DFT results

r2SCAN+rVV10 predicts that C4HCl2NO2 [P2_1/c, no. 14] has an absolute value of eQV_zz/h at the nitrogen nucleus of 3.27 MHz and a maximum nitrogen nuclear quadrupole resonance (NQR) frequency of 2.67 MHz.
r2SCAN+U predicts that Cu3Co(OH)6Cl2 [C2/m, no. 12] has an absolute value of eQV_zz/h at the chlorine nucleus of 5.25 MHz and a maximum chlorine nuclear quadrupole resonance (NQR) frequency of 2.63 MHz.
r2SCAN meta-GGA gives Ba2Ag7Zn2 [C2/m, no. 12] an absolute value of eQV_zz/h at the zinc nucleus of 18.1 MHz and a maximum zinc nuclear quadrupole resonance (NQR) frequency of 5.42 MHz.
r2SCAN meta-GGA predicts that SrCaHfSnO6 [F-43m, no. 216] has an absolute value of eQV_zz/h at the oxygen nucleus of 1.97 MHz and a maximum oxygen nuclear quadrupole resonance (NQR) frequency of 0.573 MHz.